{"compound": "sapphire (alumina)", "system": "carbon-for-aluminum substitution neighboring a silicon-for-aluminum substitution, in its lowest form at each charge", "method": "DFT (r2SCAN)", "remark": "not checked against measurements", "relaxation volume of the defect with charge +2, electron chemical potential at the VBM [Å3]": -1.1, "V_rel (q = +2, E_F = CBM) [Å3]": 14.8, "biaxial strain coefficient of the formation energy ((001) plane, tensile strain positive) in charge state +2, Fermi energy at the valence-band maximum [meV/%]": 328, "strain derivative of the defect formation energy under uniaxial tension along [100], charge state +2, Fermi level at the VBM [meV/%]": 116}
{"compound": "Al(iPr-amd)(CH3)2* → Al(CH3)2* + iPr-amd* on the Al-terminated Ni2Al3(10-11) surface", "system": "iPr-amd: N,N'-diisopropylacetamidinate", "method": "optB88-vdW//rev-vdW-DF2", "remark": "the same calculation in rev-vdW-DF2 missed its lab check; the saddle has no imaginary mode on a rigid slab; the barrier may be far too high, as the path may not begin at the reactant's lowest pose; the saddle is mainly another motion than the bond's breaking", "forward barrier E_a,fwd, referenced to the adsorbed reactant [eV]": 0.63, "apparent activation barrier, referenced to the gas-phase reactant [eV]": -1.25}
{"compound": "Sr:Hf0.5Zr0.5O2 in the antipolar Pbca phase, 3.12 cation% Sr, with compensating V_O on 1.56% of O sites", "system": "clamped to the polar phase's (111) plane at +3% biaxial strain, in its own lowest orientation, one quasi-random Zr16Hf15SrO63 cell", "method": "DFT (r2SCAN)", "remark": "not checked against measurements", "energy difference from the polar Pca2_1 film, E − E_film(Pca2_1) [meV per formula unit]": 3.7}
{"compound": "3.12 cat.% Ca-doped tetragonal HfO2 (P42/nmc) with 1.56% compensating plus 1.56% uncompensated vacancies on the O sites", "system": "stress-free, one quasi-random Hf31CaO62 cell", "method": "DFT (r2SCAN)", "remark": "the same calculation in r2SCAN+rVV10 missed its lab check; the tetragonal cell is distorted, and is tetragonal only on average", "mean static dielectric constant at fixed strain": 34.5, "smallest eigenvalue of the static ε_r tensor at zero strain change": 21.9, "intermediate principal low-frequency dielectric constant at constant strain, ionic plus electronic": 37.3, "maximum principal value of the clamped static dielectric tensor (constant strain)": 44.2}
{"compound": "Al atom at the coherent Rh/Ru interface with Rh(111) ∥ Ru(0001)", "system": "one solute atom per 0.75 nm², matched at 1:1 surface cells, rotated by 0°, Ru strained by -0.6% and -0.6%", "method": "RPBE", "remark": "the same calculation in r2SCAN missed its lab check; an idealized interface, with no sites tried inside the Ru; the conductor would break within itself first", "ΔW_sep per solute atom (Rice-Wang), solute on the Rh fracture surface, negative for embrittlement [eV]": -0.29}
{"compound": "GaN (P63mc) with Y on 2.78% of the Ga sites (1.2×10²¹ cm⁻³)", "system": "periodic array of neutral dopants, at the undoped r2SCAN lattice, no spin-orbit coupling", "method": "DFT (r2SCAN)", "remark": "not checked against measurements", "number of free carriers per dopant atom in the host bands": 0.00}
{"compound": "monocation [Mn(C2H8N2)(OH)(H2O)2]⁺ in water solution", "system": "distorted trigonal bipyramidal, sextet, ligand bound by 2 amine N; ligand, in any protonation state: ethylenediamine", "method": "ωB97M-V/SMD//B3LYP-D4 with no outer waters", "partial charge on Mn from IAO population analysis [e]": 1.41, "intrinsic atomic orbital charge on the ethylenediamine ligand [e]": 0.23, "average intrinsic atomic orbital (IAO) charge per coordinated water molecule [e]": 0.08, "intrinsic atomic orbital (IAO) charge of the hydroxo ligand [e]": -0.79, "max q_IAO(H) [e]": 0.433, "N_α − N_β on Mn": 4.78}
{"compound": "single H atom inserted into amorphous Ti42C17N41", "system": "mean over cells, without zero-point energy", "method": "PBEsol on rescaled r²SCAN geometries", "remark": "not checked against measurements; for H in metallic glasses such barriers are mostly above the measured ones; a learned potential made the glass", "E_a,perm (per atom, vs. H2 gas) [eV]": 0.85, "diffusivity activation energy (E_a) [eV]": 1.53}
{"compound": "amorphous SiO2 with an areal fluorine density of 4.1 atoms/nm²", "system": "etch step (*O)SiF3 + HF(g) + H2O(g) → *OH + H2O(g) + SiF4(g) (HF breaking the last Si-O back bond, with H2O as the proton's relay; once the site has reacted with 1 HF), at the Si that starts bonded to F at 1.56, F at 1.57, F at 1.57 and O at 1.61 Å, whose 1.61 Å bond breaks, 1.45 nm² cell", "method": "HSE06-D3(BJ)//r²SCAN+rVV10", "remark": "one edge is a state of the slab's back; one patch of a glass that a learned potential made; one site of one small amorphous model; the saddle may be that of another motion; the surface is metastable, as it has a lower form", "calculated gap between the highest occupied and lowest unoccupied levels of the thin slab at the TS, including surface states [eV]": 7.56}
{"compound": "*CH3CO → *CH3C + *O on NiAl(100) (Al-terminated)", "method": "harmonic transition-state theory on optB88-vdW//rev-vdW-DF2", "remark": "the same calculation in rev-vdW-DF2 missed its lab check on barriers", "200 °C forward rate constant, log10(k/s⁻¹)": 10.3, "300 °C forward rate constant, log10(k/s⁻¹)": 10.8, "400 °C forward rate constant, log10(k/s⁻¹)": 11.2, "log10 of the site-normalized backward rate constant in s⁻¹ at unit coverages, 300 °C": 2.3}
{"compound": "rock-salt tantalum carbide", "space_group": "Fm-3m", "system": "nickel-for-tantalum substitution neighboring a missing tantalum atom, in the lowest form on its migration path", "method": "DFT (r2SCAN)", "remark": "a rival form or path lies close; not checked against measurements", "defect relaxation volume [Å3]": -2.7}
{"compound": "gas-phase protolysis Ir(EtCp)(CO)2 + CH3OH → Ir(CH3O)(CO)2 + EtCpH", "system": "EtCpH: 1-ethylcyclopentadiene", "method": "ωB97M-V//ωB97X-D3(BJ)", "ratio of the Eckart tunneling-corrected to the uncorrected rate constant for the highest TS at 100 °C": 1, "ratio of the Eckart tunneling-corrected to the uncorrected rate constant for the highest TS at 200 °C": 1, "ratio of the Eckart tunneling-corrected to the uncorrected rate constant for the highest TS at 300 °C": 1, "ratio of the Eckart tunneling-corrected to the uncorrected rate constant for the highest TS at 400 °C": 1}
{"compound": "trimethylgallium adsorbed on clean IrO2(110)", "system": "coverage 0.83 per nm², intact", "method": "vdW-DF2", "remark": "the same calculation in r2SCAN+rVV10 missed its lab check; distant slab atoms move, so it may depend on the cell's size; the thin slab distorts; at best metastable, as a reacted form is lower in r2SCAN+rVV10", "adsorption energy, negative when adsorption is favourable [eV]": -1.30}
{"compound": "amorphous HfO2 on monolayer MoS2", "system": "O atom (bonded to 3 Hf at 2.01 to 2.15 Å; 2.4 Å from the defect's centre; 6.5 Å into the amorphous HfO2 from the other interface) at an O vacancy (charge +2; 5.1 Å into the amorphous HfO2 from the interface) in a stack", "method": "HSE06 ΔSCF on HSE06+D3(BJ) geometries", "remark": "atoms' shifts narrowly missed their lab check; one small model of the interface; includes a wider rearrangement of the stack", "ΔBE(O 1s) vs. the interior mean of defect-free amorphous HfO2 [eV]": 0.95}
{"compound": "amorphous In-Ga oxide (In:Ga = 2:1)", "system": "O atom (bonded to 4 In; to 3 In without the defect; 2.67 Å from the defect) at an O vacancy holding two H (charge 0; as two H on metals; the missing O was bonded to 2 In and 1 Ga; nearest metals Ga at 1.9 Å, In at 2.0 Å, In at 2.1 Å, In at 3.4 Å and In at 3.8 Å)", "method": "HSE06 on r²SCAN geometries", "remark": "such values missed their lab check; a learned potential made the glass; the structure isn't a minimum in HSE06; includes a lasting rearrangement of the glass", "¹⁷O C_Q [MHz]": 2.59}
{"compound": "amorphous indium gallium zinc oxide with an atomic ratio of In:Ga:Zn = 4:1:1", "system": "In atom (bonded to 6 O and 1 H; to 7 O without the defect; 2.14 Å from the defect) at an O vacancy holding one H (charge -1; as H on metal; the missing O was bonded to 3 In and 1 Zn; nearest metals In at 1.9 Å, Zn at 2.2 Å, In at 2.3 Å, In at 2.5 Å and Ga at 3.2 Å)", "method": "DFT (r2SCAN)", "remark": "not checked against measurements; a learned potential made the glass; it may ionize in a larger cell; metals trap two of the electrons, and in HSE06 such forms are almost never as stable as charge +1; without the cell's charged background, about 0.2 eV higher per unit of positive charge; with the core hole its sign may differ", "initial-state In 1s core-level shift (CLS) from the mean In binding energy in the defect-free film [eV]": 0.13, "initial-state ΔBE(In 1s) vs. the same atom without the defect [eV]": 0.09}